rev-vdW-DF2//r²SCAN+rVV10 predicts that the etch reaction CoCl2(s) + 2 H2(g) → CoH2(g) + 2 HCl(g) of CoCl2 (bulk) [R-3m] (remark: only r2SCAN+rVV10 has a lab check's verdict) has an overall energy of reaction per atom etched of 5.15 eV. r²SCAN + Kubo-Greenwood on PBEsol geometries gives randomly distributed Rh vacancies in orthorhombic Rh2Si [Pnma, orthorhombic] (6.2 per 100 lattice sites, or 9% of the Rh sites, atoms at rest, averaged over directions) (remark: not checked against measurements; may be somewhat high, as the method gives the perfect crystal a resistivity too; the perfect host distorts too) a residual electrical resistivity of 121 μΩ cm and a residual resistivity per unit defect concentration of 19 μΩ cm per % of sites. scalar-relativistic CCSD(T) predicts that an isolated pair of neutral V and Lu atoms (lowest electronic state found, head-on collision, by centre-of-mass energy) (remark: not checked against measurements; less sure, as one determinant describes the pair poorly) has a r_min(E = 1 eV) of 1.898 Å and a r_min(E = 3 eV) of 1.723 Å. transition-state theory with Eckart tunneling on ωB97M-V//ωB97X-D3(BJ) predicts that the gas-phase protolysis Rh(acac)3 + HCl → Rh(acac)2Cl + Hacac (Hacac: acetylacetone (enol), acac: acetylacetonate) (remark: this method missed its lab check on rates) has a log₁₀ of the second-order rate constant (cm³ molecule⁻¹ s⁻¹) in the infinite-pressure limit at 100 °C of -26.6, a log₁₀ of the second-order rate constant (cm³ molecule⁻¹ s⁻¹) in the infinite-pressure limit at 200 °C of -23.7, a log₁₀ of the second-order rate constant (cm³ molecule⁻¹ s⁻¹) in the infinite-pressure limit at 300 °C of -21.8 and a log₁₀ of the second-order rate constant (cm³ molecule⁻¹ s⁻¹) in the infinite-pressure limit at 400 °C of -20.4. HSE06-D3(BJ)//r²SCAN+rVV10 predicts that the reaction ZrH4* → Zr vacancy + ZrH4(g) at a top Zr atom (originally bonded to 6 F) on β-phase ZrF4(100) (1.54 nm² cell) (remark: not checked against measurements) has an E_des of the etch product of 3.99 eV. DFT-HSE06 predicts that O_i near the a-SiO2/a-InGaZnO4 interface (1.6 Å into the amorphous SiO2 from interface 2, bonded to 2 O at charge +2, bonded to 2 Si at charge -2) (remark: one site in one model; the defect moves or rebonds away from this site) has a net spin polarization N↑ − N↓ in charge state -1 of 1 μ_B, a d(O–Si), shortest bond of the O atom, q = -1 of 1.596 Å, a net atomic charge on the O atom from IAO population analysis, charge state -1 of -0.91 e and a highest Hirshfeld atomic spin density, on O, q = -1 of 0.54 μ_B. HISS gives V_O + 2 F near the a-Al2O3/a-InGaZn4O7 interface (0.2 Å into the amorphous Al2O3 from interface 1) (remark: one site in one model; the same calculation in HSE06 missed its lab check) an E(+2/0) − EV, with EV of amorphous InGaZn4O7 of 1.10 eV. HSE06 on r²SCAN geometries gives an O atom (bonded to 1 Ga and 3 Zn; 3.15 Å from the defect) at interstitial H (charge +1; as a hydroxyl; nearest metals Zn at 2.4 Å, Zn at 2.4 Å, Zn at 2.6 Å, Zn at 2.8 Å and Zn at 2.8 Å) in amorphous Ga-Zn oxide (Ga:Zn = 1:5) (remark: such values missed their lab check; a learned potential made the glass; includes a lasting rearrangement of the glass) an oxygen-17 quadrupolar coupling C_Q of 2.07 MHz. DFT-r2SCAN gives an O atom (bonded to 2 In and 1 Zn; 3.32 Å from the defect) at interstitial H (charge -1; as H on metal; nearest metals In at 1.8 Å, Ga at 2.7 Å, Zn at 2.8 Å, Ga at 3.1 Å and In at 3.3 Å) in low-density amorphous structure of InGaZnO4 at 4.75 grams per cubic centimetre (remark: such values missed their lab check; a learned potential made the glass; usually not the lowest form at this charge; the sign means little, as η is near 1) an oxygen-17 quadrupolar coupling C_Q of 5.72 MHz and a quadrupole asymmetry parameter η of 0.96. rev-vdW-DF2//r²SCAN+rVV10 gives the reaction MoO2Cl2 → MoO2Cl* + Cl* at a full inhibitor layer of ethanol (bound by EtOH → C2H5O* + ½ H2; 5.9 per nm²), less one molecule per cell, on bare Mo(110) (1.54 nm² cell) (remark: not checked against measurements; the reference layer relaxed to a lower form) a final-state energy with products adsorbed, relative to reactants at infinite separation of -3.88 eV. RPBE//rev-vdW-DF2 predicts that the reaction Al(N(CH3)2)(acac)* → Al(acac)* + N(CH3)2* on Al-terminated RuAl(100) (acac: acetylacetonate) (remark: this method puts whole depositions too far uphill) has a ΔrE for separately adsorbed species of 0.86 eV. LC-ωPBE-D3(BJ)/SMD//B3LYP-D4 gives the aqueous cleavage of the Ti-O bond of Ti(OH)2F-OTi(OH)3 (a cluster model of TiO2) by HCl (3 further explicit waters, etchant at 1 mol/L, its parts already together, a path on which the metal first binds the new group) (remark: this method missed its lab check; includes the metal's uptake of water; the metal may hold too few waters; forms with a further bridge, which can be much lower, were left out) a Gibbs free energy of association of the separated reactants into the reactant complex at 25 °C of -18.2 kJ/mol, a G(TS1) − G(separated reactants) for Ti–Cl formation at 25 °C of 10.8 kJ/mol, a ΔG of the first intermediate (bond unbroken, new non-aqua ligand on the metal) vs. separated reactants at 25 °C of -17.5 kJ/mol, a ΔG‡(TS2, H transfer) measured from the separated reactants at 25 °C of -1.8 kJ/mol, a ΔG of the second intermediate vs. separated reactants (bond intact, new ligand other than H2O on the metal, 25 °C) of -4.8 kJ/mol and a Gibbs free energy of TS3 (Ti-O bond cleavage) relative to the separated reactants at 25 °C of 3.3 kJ/mol. transition-state theory on r²SCAN+rVV10 gives the reaction PhPO3H2 → C6H6O3P* + H* (by C-H scission; PhPO3H2 = phenylphosphonic acid) on clean Cu(111) (0.88 nm² cell, gas at 10 Pa) (remark: this method missed its lab check on sticking probabilities; with estimated vibrations) a log10 of the first-order pre-exponential factor for reaction of the adsorbed species in s⁻¹ at 250 °C of 13.0 and a log10(k/s⁻¹) from the adsorbed state at 250 °C of -1.4. DD-r²SCAN predicts that S on O's site in α-Al2O3 [R-3c] (net spin 1 μB at charge +3 and 0 μB at charge +2, in a metastable form at charge +3) (remark: one charge is never the lowest (negative U); such barriers missed their lab check, and real ones can be far lower) has a classical barrier to hole trapping by the defect in charge state +2, from configuration-coordinate curves of 0.00 eV and a Marcus activation energy for hole capture by the defect in charge state +2 of 0.02 eV. r²SCAN + Boltzmann transport with a constant mean free path predicts that orthorhombic In2NiCa [Cmcm, orthorhombic] (r2SCAN structure, axes a < c < b) (remark: this method missed its lab check; the bands' parts of the mean Hall coefficient nearly cancel, so unequal scattering could change even its sign) has an apparent carrier density 1/(e·abs(⟨RH⟩)) at 295 K of 11.3 ×10²² cm⁻³ and a Hall mobility per nm of mean free path at 295 K of 0.376 cm²/(V s). r²SCAN+rVV10 predicts that the reaction O-H* + Si(nPr)Cl3 → O-Si(nPr)Cl2* + HCl (Si(nPr)Cl3 = trichloro(propyl)silane) on methylated amorphous SiO2 (a model of SiOCH), with 2.8 Si-CH3 and 1.4 OH per nm² (1.45 nm² cell) (remark: this method missed its lab check on barriers; one patch of a glass that a learned potential made; the slab may have a lower form) has an activation barrier relative to the adsorbed state of 1.07 eV and a ΔETS (vs. separated reactants) of 0.43 eV. RPBE//rev-vdW-DF2 gives adsorbed CCHCHCHC on the Mo–Si-terminated t-MoSi2(110) surface (t = tetragonal) (remark: the same calculation in rev-vdW-DF2 missed its lab check) an E_f (vs. CH4(g), H2(g)) of 6.81 eV. DD-r²SCAN predicts that a substitutional zinc atom neighboring interstitial iron in diamond cubic Si [Fd-3m, cubic] (net spin 4 μB at charge 0 and 3 μB at charge -1) (remark: such barriers missed their lab check, and real ones can be far lower) has a Marcus barrier for electron capture in charge state 0 of 0.38 eV and a Marcus activation energy for hole capture by the defect in charge state -1 of 1.19 eV. r²SCAN-D4//ωB97X-D3(BJ) gives the dipolar dissociation (DD) channel e⁻ + AlF3(CO) → F⁻ + [AlF2(CO)]⁺ + e⁻ (gas phase) (remark: not checked against measurements) a 0 K thermochemical limit for the reaction of 10.95 eV. ωB97M-V/SMD//B3LYP-D4 with 12 explicit outer waters plus a DLPNO-CCSD(T) correction found without them gives the aqueous-phase substitution reaction [Au(H2O)2]⁺ + C2H3N3 → [Au(C2H3N3)(H2O)]⁺ + H2O (ligand, in any protonation state: 1,2,4-triazole) (remark: the same calculation in ωB97M-V/SMD missed its lab check; the method's mean absolute error on like measurements is 2.3 log units) a log K for binding at 25 °C of 9.6. transition-state theory on rev-vdW-DF2//r²SCAN+rVV10 predicts that bis(ethylcyclopentadienyl)ruthenium adsorbed on 1 ML H(fcc)/Ru(0001) (1.01 nm² cell) (remark: not checked against measurements; another reaction may be faster) has an Arrhenius Ea for molecular desorption at 250 °C of 0.75 eV, a log10 of the rate coefficient for molecular desorption in s⁻¹ at 150 °C of 8.0, a log10 of the rate coefficient for molecular desorption in s⁻¹ at 250 °C of 9.7, a log10 of the rate coefficient for molecular desorption in s⁻¹ at 350 °C of 10.8 and a log10 of the rate coefficient for molecular desorption in s⁻¹ at 450 °C of 11.6. DFT-r2SCAN gives wurtzite Al0.67Sc0.33N with B on 2.08% of the cation sites (stress-free, one quasi-random Al31Sc16BN48 cell, uniform polarization reversal through the layered hexagonal structure) (remark: not checked against measurements) a barrier height for polarization switching of 104.5 meV per formula unit and an energy offset of the reversed-polarization state from the starting state, without dopant migration of 5.7 meV per formula unit. RPBE on r²SCAN+rVV10 geometries predicts that a shorted PbTiO3-based FeCAP (P4mm phase, (001) orientation) with Ir(001) electrodes (17 cation planes thick, ending in TiO2, fcc Ir strained to fit the film, abrupt single-domain model) (remark: the same calculation in r2SCAN+rVV10 missed its lab check; carriers spilled into the film in r2SCAN+rVV10, so barriers and fields reflect a pinned band edge, not the interface; includes any change in the interface's bonding) has a change in electron barrier height on polarisation reversal (pointing away from the electrode minus towards it) of 0.75 eV. transition-state theory on r²SCAN+rVV10 gives the reaction C2H3O2* → C2H3O* + O* at a full inhibitor layer of acetic acid (bound by AcOH → C2H3O2* + ½ H2; 7.4 per nm²) on bare W(110) (1.48 nm² cell) (remark: this method missed its lab check on layers' densities and losses; the products may lie far above their lowest places) a log10 of the reverse rate constant in s⁻¹ at 250 °C of 11.8.